CuAu-ordered GaAlAs₂ by DFT-LDA => lattice constant a 3.983 Å, lattice constant c 5.624 Å, density 4.589 g/cm³, mean distance to the nearest neighbour 2.437 Å, shortest distance from Al to its first shell of neighbours 2.439 Å, longest distance from Al to its first shell of neighbours 2.439 Å
Ga2AlP3 in P3m1, +2.4% biaxial strain in the (0001) plane by r2SCAN meta-GGA => energy relative to the unstrained cell 14.39 meV/atom, mean in-plane stress, positive in tension 4.532 GPa
manganese iodide (MnI₂) in C2/m, under uniaxial strain of -1.6% in the [010] direction by rev-vdW-DF2 => volume 32.4 Å³/atom
Ge₂SSe, freestanding sheet, biaxial in-plane strain ε = +1% by optB88-vdW => electron affinity 3.43 eV